Simulation summary

[HSE06 on r2SCAN+rVV10 geometries] monolayer α-In2Se3-type Ga2S2Se whose planes run S, Ga, S, Ga, Se from the bottom, relaxed from a polar start, tetrahedral metal below and octahedral metal above (remark: not checked against measurements): out-of-plane dipole moment per unit area P_2D (positive upward) = -11.99 pC/m, electrostatic potential offset of the upper vacuum from the lower vacuum = -1.354 V